vdW-DF-cx predicts that Ni3InSn2 [P6/mmm] (remark: without LO-TO splitting) has a maximum zone-center phonon frequency (no LO-TO splitting) of 249 cm-1.
PET-OMat-S (machine-learned potential) predicts that Zr₄W [I4/m, #87] (remark: without LO-TO splitting) has a maximum zone-center phonon frequency (no LO-TO splitting) of 179 cm-1.
PBEsol predicts that Ti2ZnN [P63/mmc] (remark: without LO-TO splitting) has a maximum zone-center phonon frequency (no LO-TO splitting) of 633 cm-1.
HSE06 predicts that CsOsF6 [R-3] (-3% uniaxial strain along [1-100]) (remark: without LO-TO splitting) has a maximum zone-center phonon frequency (no LO-TO splitting) of 693 cm-1.